- N-doped Σ5 (310)[001] symmetric tilt grain boundary in bcc Mo, interstitial, 3.19 solute atoms per nm²: LAK + Landauer transport (remark: the same calculation in r2SCAN missed its lab check on pure metals' clean boundaries) excess specific resistance relative to the clean boundary 0.338 fΩ m², resistance–area product (RA) 1.04 fΩ m², mean electron reflectivity 55.2 %, area-normalised Landauer conductance, G/A 0.5304 ×10¹⁵ S/m²
- 3-atom Ru cluster on Ru(0001), with a full layer of H in fcc hollows, lowest form found, including any reaction with the surface: r2SCAN+rVV10 (remark: it reacts with the surface, and a lower structure may well be missing) d$_{min}$(Ru-Ru) in the cluster 2.49 Å, distance to the nearest surface H atom 1.76 Å, Bader charge transfer from the cluster to the support (positive when the cluster loses electrons) 0.96 e, cluster-projected net spin moment, Hirshfeld scheme 0.6 Bohr magnetons, metal–support adhesion energy of the whole cluster, with the free cluster held in its adsorbed shape (positive if bound) 8.98 eV